| compound | symmetry | theory | remark | result |
|---|---|---|---|---|
| In2AlAs2Bi | Imm2, No. 44 | PBEsol | metallic, and in good metals electrons carry most of the heat; the lattice part leaves out scattering by electrons, so may be too high | lowest zone-centre optic mode frequency (negative when imaginary) 30.17 cm⁻¹; direction-averaged lattice contribution to the thermal conductivity at room temperature 6.496 W m⁻¹ K⁻¹; mean κ_lat of the monoisotopic crystal at room temperature 6.500 W m⁻¹ K⁻¹ |
| ZrPt2S2Se4 | P3m1, No. 156 | HSE06+D3(BJ) | - | bulk modulus B 58 GPa |